formula, symmetry, case, method, Ru isomer shift relative to Ru metal [mm/s], electric quadrupole interaction parameter eQV_zz for ruthenium [mm/s], electric field gradient V_zz at Ru [×10²¹ V/m²], Ru-site field-gradient asymmetry parameter
tetragonal IrRuScSi2, "I-4m2, no. 119", ruthenium-99 Mössbauer spectra, DFT-r2SCAN, -0.32, 0.20, 2.52, 0.00